crystal & functional & shortest nearest-neighbor distance across the interface [Å] \\
\hline
SrCaSn (001) grown on Si (111) & r2SCAN+rVV10 & 2.73 \\